With HSE, we obtain for an O vacancy with 2 F atoms added near the interface between Si4O5N2 and Si(001) (0.3 Å into the amorphous Si4O5N2 from interface 1) (remark: one site in one model; its depth differs with its charge) a total spin magnetic moment (q = +1) of 1 Bohr magnetons and a largest atomic Hirshfeld spin population, on Si, charge state +1 of 0.52 Bohr magnetons.

With HSE, we obtain for the (F(O) + F(O)) complex in disilicon dinitride oxide (Si2N2O) [Cmc21] (charge -1, spin 1/2, about Cs symmetry, nucleus: Si with 3 N at 1.74 to 1.77 Å, 2.94 Å from the atom with the most spin, mean of 2 alike) (remark: this charge is never the stable one; the isotropic part lacks core polarization) a ²⁹Si isotropic hf coupling (Axx + Ayy + Azz)/3 of -11.4 MHz and a ²⁹Si anisotropic hyperfine parameter b (with A∥ = a + 2b) of -0.87 MHz.

Calculations on the gas-phase ligand exchange MoH2Cp2 + TiCl4 → MoHCp2Cl + TiHCl3 with transition-state theory with Eckart tunneling on ωB97M-V//ωB97X-D3(BJ) (remark: not checked against measurements) yield a log10 of the high-pressure-limit rate constant (cm³ molecule⁻¹ s⁻¹) at 100 °C of -26.6, a log10 of the high-pressure-limit rate constant (cm³ molecule⁻¹ s⁻¹) at 200 °C of -24.3, a log10 of the high-pressure-limit rate constant (cm³ molecule⁻¹ s⁻¹) at 300 °C of -22.7 and a log10 of the high-pressure-limit rate constant (cm³ molecule⁻¹ s⁻¹) at 400 °C of -21.6.

Calculations on a Ge vacancy near the interface of SiO2 on relaxed Si0.25Ge0.75(001) (3.3 Å into the Si0.25Ge0.75 from interface 2, at a site bonded to 3 Ge + 1 Si) with r²SCAN (remark: one site in one model; one charge is only metastable; the defect moves or rebonds away from this site; a nearby site is lower; a lower state of another sort isn't counted; its rebonding leaves an atom further out short of a bond; not converged with the cell's size; the same calculation in HSE06 missed its lab check) yield an Et − Ev (-2/-4), Si0.25Ge0.75 of 0.57 eV.

Calculations on a niobium adatom on platinum (111) (unreacted with the surface) with GGA-PBEsol (remark: the same calculation in r2SCAN+rVV10 missed its lab check; the program warned about an electronic state) yield an atomic binding energy to the surface, referenced to the atom in vacuum (positive if bound) of 7.63 eV.

Calculations on interstitial Bi in Ta4N5 [I4/m] with PBEsol on r²SCAN geometries (remark: not checked against measurements; it pushes an atom of Ta off its site) yield a Bi defect formation energy (reference: elemental bulk Bi) of 7.62 eV.

Calculations on the (Y(Hf) + W(Hf)) complex in monoclinic hafnium oxide (in its lowest form at each charge) with HSE (remark: not checked against measurements) yield a lowest eigenvalue of the elastic dipole tensor in charge state +1, with the Fermi level at the VBM (positive for lattice expansion) of -0.5 eV, an intermediate principal double-force moment of the defect (elastic dipole, positive = expansive), charge +1, Fermi level at the top of the valence band of 2.2 eV and a largest principal value of the elastic dipole tensor in charge state +1 with the Fermi level at the VBM (positive for lattice expansion) of 4.7 eV.

With r²SCAN+rVV10, we obtain for wurtzite Al0.75Y0.25N(0001) sandwiched between short-circuited B-terminated ZrB2(0001) electrodes (8 cation planes thick, ordered alloy with zigzag chains of the rarer cation, AlB2-type ZrB2 strained to fit the film, abrupt single-domain model, at the interface that the polarization points toward) (remark: not checked against measurements; the electrode is strained by up to 5.6%) an Al(film)–B(electrode) contacts per unit interface area of 8.1 per nm², a shortest contact distance between film Al and electrode B atoms of 2.27 angstrom, an avg. contact length, film Al to electrode B of 2.29 angstrom, an Y(film)–B(electrode) contacts per unit interface area of 10.7 per nm², a shortest contact distance between film Y and electrode B atoms of 2.50 angstrom and an avg. contact length, film Y to electrode B of 2.90 angstrom.

Calculations on the Si_N substitutional defect near the Si3N4/GaN interface, polar-face model (3.9 Å into the GaN from interface 1, the Ga face, (0001), of GaN against Si3N4) with HSE (remark: one site in one model; includes a wider rearrangement of the stack; this method missed its lab check) yield an Et − Ev (+3/+2), GaN of 2.26 eV and an Et − Ev (+2/-1), GaN of 2.33 eV.

Calculations on an O vacancy holding one H (charge 0; as H on metal; the missing O was bonded to 1 In and 3 Zn; nearest metals Zn at 1.8 Å, Zn at 1.9 Å, In at 2.1 Å, Zn at 2.3 Å and Zn at 3.4 Å) in underdense amorphous InGaZnO4 of density 4.75 g/cm³ with HSE (remark: not checked against measurements; a learned potential made the glass; a separate and much higher structure than the next lower charge's) yield an excess energy over the mean of the next higher and next lower charge states (positive means never the ground state) of 1.73 eV.

Calculations on the point defect Re(i) in silicon-I (charge 0, spin 1/2, about D2 symmetry, nucleus: Si with 4 Si at 2.35 to 2.39 Å and 1 Re at 2.72 Å, 2.72 Å from the atom with the most spin, mean of 2 alike, the lower in axial coupling's size of 2 such) with r²SCAN on HSE06 geometries yield a spin-up minus spin-down electron count in the atom's Voronoi cell of 0.004 electrons.

With binary-encounter-Bethe (BEB) theory on G0W0 levels//ωB97X-D3(BJ), we obtain for gaseous Al(nPr)Cl2 (name: dichloro(propyl)aluminium) (remark: this method missed its lab check) a maximum total electron ionization cross section σ_max of 18.3 Å².

Calculations on an N atom (in C6H18N3Ta; bonded to 2 C and Ta; N-C 1.44 Å, N-Ta 2.08 Å; one of 2 alike) of the adsorbed product of the step O-H* + O-Ta(NMe2)4* → (O)2Ta(NMe2)3* + HNMe2 (earlier: Ta(NMe2)5 binds at O-H and loses NMe2 as HNMe2) on hydroxylated hexagonal La2O3(0001), with 10.0 OH per nm² (coverage 0.83 per nm²) with r²SCAN on r²SCAN+rVV10 geometries (remark: one of several forms of this termination; the surface is metastable, as it has a lower form; the product may have lower forms; a little less sure, as it converged slowly) yield a N Bader charge (core-hole state, incl. hole charge) of -1.19 e and an increase in the adsorbate's Bader electron population with the core hole (an overestimate of the charge transfer) of 0.23.

With r²SCAN+rVV10, we obtain for h-BN-like GaN with 8.33% In substitution on the cation sublattice, layers constrained to be planar (clamped to the wurtzite phase's (0001) plane at +2% biaxial strain, one quasi-random Ga44In4N48 cell) an average volume per cation of 22.72 Å^3, an axial ratio of 1.499 and an average in-plane stress (positive = tensile, negative = compressive) of -8.3 GPa.

Calculations on TiCl4/Ag(111), clean surface (coverage 0.87 per nm², intact) with r²SCAN+rVV10 yield a net QTAIM charge of the adsorbate of -0.51 e, an adsorbate-induced work function change of 0.47 eV and an absolute Hirshfeld spin moment of the adsorbate of 0.67 Bohr magnetons.

With r²SCAN+rVV10, we obtain for C2H4 on anatase TiO2(101) with a fluorinated surface of 5.2 terminal F and 5.2 bridging F per nm² (coverage 0.86 per nm², intact) a net QTAIM charge of the adsorbate of 0.03 e and an adsorption-induced change in vacuum level, ΔE_vac of -0.03 eV.

With r²SCAN+rVV10//rev-vdW-DF2, we obtain for surface-bound Al(CH3)2F on aluminum-terminated Ni2Al3(10-11) (remark: the same calculation in rev-vdW-DF2 missed its lab check on binding energies) a ΔG_ads (harmonic approximation, 200 °C, 10 Pa) of -0.57 eV, a ΔG_ads (harmonic approximation, 300 °C, 10 Pa) of -0.31 eV and a ΔG_ads (harmonic approximation, 400 °C, 10 Pa) of -0.06 eV.

With r²SCAN+rVV10, we obtain for the reaction Si-OH + H2S → Si-SH + H2O of one molecule with one Si-OH bond in amorphous SiO2 containing one OH for every six silicon atoms (simulated as Si36O75H6) (at one 1.62 Å bond picked for a low product, with the attacked Si bonded to 4 O, and the leaving O to 1 H and 1 Si at an angle of 118° to the bond, at the transition state) (remark: the glass is a bond-switching model) a Bader atomic charge Q of the attacked silicon centre of 3.15 e, a Bader effective charge of the departing O atom of -1.42 e, an AIM charge on the sulfur atom from the reactant molecule of -0.56 e and a q_Bader(transferred H) of 0.57 e.

With transition-state theory on RPBE with PBEsol's prefactor, we obtain for a zirconium adatom on tungsten (211) (remark: the same calculation in r2SCAN+rVV10 missed its lab check on barriers) an adatom hop rate per path along the second-easiest diffusion direction at 25 °C of 2.3e-32 s⁻¹, an adatom hop rate per path along the second-easiest diffusion direction at 100 °C of 1.8e-23 s⁻¹, an adatom hop rate per path along the second-easiest diffusion direction at 250 °C of 2.5e-13 s⁻¹ and an adatom hop rate per path along the second-easiest diffusion direction at 400 °C of 1.1e-07 s⁻¹.

With r²SCAN on PBEsol geometries, we obtain for randomly placed Cu atoms on Al sites in aluminum (Al) [Fm-3m] (12.0 per 100 lattice sites) a DOS at EF of 0.36 states/(eV atom).

With HSE, we obtain for the (Vac(N) + Mg(B)) complex in c-boron nitride (charge +1, spin 1/2, about C3v symmetry, nucleus: B with 4 N at 1.54 to 1.61 Å, 2.36 Å from the atom with the most spin, mean of 3 alike) (remark: in a test radical the isotropic part was over 25% off the all-electron value) a ¹¹B Fermi contact term A_iso of 3.51 MHz and a b(¹¹B) (A∥ = a + 2b) of 0.85 MHz.

Calculations on the gas-phase ligand-exchange reaction Ti(CH3)Cl3 + SiH3N(CH3)2 → Ti(N(CH3)2)(CH3)Cl2 + SiH3Cl with r²SCAN-D4//ωB97X-D3(BJ) (remark: not checked against measurements) yield a reaction enthalpy ΔHr (298 K) of 7.2 kJ/mol.

With r²SCAN, we obtain for the (Si(N) + Al(Si)) complex in β-silicon nitride (on the N site with 3 Si neighbours at a mean 1.73 Å, net spin 0 μB at charge 0 and 1 μB at charge -1, in a metastable form at charge -1) (remark: one charge is never the lowest (negative U); the pair isn't bound at some charges; the carrier changes its orbital on the way; from an extrapolated curve; such barriers missed their lab check, and real ones can be far lower) a ΔEb for electron capture, q = 0 (classical, from potential energy curves along the configuration coordinate) of 0.00 eV.

With optB88-vdW//rev-vdW-DF2, we obtain for the reaction Ni(CH3CH(CH2)CH3)(tmeda)Cl* → Ni(tmeda)Cl* + CH3CH(CH2)CH3* on Al-terminated NiAl(100) (tmeda: tetramethylethylenediamine) (remark: the same calculation in rev-vdW-DF2 missed its lab check; no saddle, as the path falls straight to the products; further bonds break past the saddle) an activation energy along the proposed path, from the adsorbed reactant of 0.22 eV.

With r²SCAN+rVV10, we obtain for an N atom (in C6H18N3Ti; bonded to 2 C and Ti, and to Ir of the surface; one of 2 alike) of the adsorbed product of the step Ti(NMe2)4 → Ti(NMe2)3* + NMe2* on bare Ir(111) (coverage 0.98 per nm²) (remark: the product may have lower forms) a d_min(N–C) of 1.46 angstrom, a maximum N–C bond length of 1.47 angstrom, an internuclear distance of the nitrogen-titanium bond of 2.04 angstrom, a d(N–Ir_surf) of 2.17 angstrom and a Δz above the uppermost heavy atom of the adsorbate-free surface of 2.3 angstrom.

With LC-ωPBE-D3(BJ)/SMD//B3LYP-D4, we obtain for Si(OCH3)(OSiH3)3 + H3PO4 → Si(OCH3)(OSiH3)2(OP(O)(OH)2) + SiH3(OH) in water (undissociated molecules at 1 mol/L in pure water, no explicit solvent) (remark: checked against only a few measurements) a ΔG_rxn at 25 °C of 5.6 kJ/mol.

Calculations on diffusion of the pair of substitutional C and a vacancy on N sites along the Σ5 (210)[001] symmetric tilt grain boundary in rock-salt TiN with r²SCAN (remark: not checked against measurements) yield a diffusion barrier along [001] of 3.27 eV, a diffusion barrier along [1-20] of 3.52 eV, a minimum migration barrier over directions, relative to the bulk value of -1.28 eV and a migration barrier in the easiest direction minus the bulk's, plus the segregation energy of -1.33 eV.

With LAK with a full core hole on r²SCAN geometries, we obtain for an O atom (neighbours Zn at 1.91 Å (which has 4 O), Zn at 1.93 Å (4 O), In at 2.15 Å (5 O); 3.14 Å from the defect) at an O vacancy (charge +2; the missing O was bonded to 1 In and 3 Zn; nearest metals Zn at 2.5 Å, In at 2.8 Å, Zn at 2.9 Å, Zn at 3.0 Å and Zn at 3.1 Å) in amorphous indium-zinc oxide (1:2 In:Zn) (remark: such values missed their lab check; a learned potential made the glass) a chemical shift of the O K absorption edge onset vs. the same atom with the defect absent of -0.17 eV and an O K-edge XANES centroid shift (same atom, with defect minus without) of 0.11 eV.

Calculations on CH3CH2O adsorbed on Ru(0001) precovered with 3.1 Me-amd per nm² (1.59 nm² cell, Me-amd: N,N'-dimethylacetamidinate) with r²SCAN+rVV10//rev-vdW-DF2 (remark: the same calculation in rev-vdW-DF2 missed its lab check on clean surfaces) yield a formation energy referenced to gas-phase CH4, H2O and H2 of 1.61 eV.

Calculations on gaseous FeCl(CO) (name: carbonylchloroiron) with G0W0@ωB97X-D3(BJ)//ωB97X-D3(BJ) (remark: not checked against measurements) yield an IE of occupied level 1, numbered from the top with degenerate levels merged of 8.5 eV, an IE of occupied level 2, numbered from the top with degenerate levels merged of 10.1 eV, an IE of occupied level 3, numbered from the top with degenerate levels merged of 10.5 eV, an IE of occupied level 4, numbered from the top with degenerate levels merged of 10.9 eV, an IE of occupied level 5, numbered from the top with degenerate levels merged of 11.6 eV and an IE of occupied level 6, numbered from the top with degenerate levels merged of 11.8 eV.

With rev-vdW-DF2, we obtain for a parallel-stacked heterobilayer of MgBr2 on GaSe sliding from the AbbA BcA to the AbbA CaB configuration (sites lettered from the bottom, anions in capitals, strained to a common lattice) (remark: not checked against measurements; sensitive to the choice of valence shells) an interlayer binding energy (in AbbA BcA stacking) of 13.72 meV/Å², a sliding energy barrier out of the AbbA BcA stacking of 11.86 meV per unit cell, a sliding barrier per area (out of AbbA BcA stacking) of 0.949 meV/Å², a sliding barrier starting from the AbbA CaB stacking configuration of 11.40 meV per unit cell and a peak interlayer shear stress (out of AbbA BcA stacking) of 213 MPa.

Calculations on an O atom (bonded to 1 In and 3 Ga; 3.84 Å from the defect) at an O vacancy holding one H (charge +1; as H on metal; the missing O was bonded to 3 In and 1 Ga; nearest metals Ga at 1.9 Å, In at 2.1 Å, In at 2.3 Å, In at 2.7 Å and In at 3.6 Å) in amorphous indium-gallium oxide (1:2 In:Ga) with HSE06 on r²SCAN geometries (remark: such values missed their lab check; a learned potential made the glass) yield a ¹⁷O quadrupole coupling constant (C_Q) of -2.77 MHz.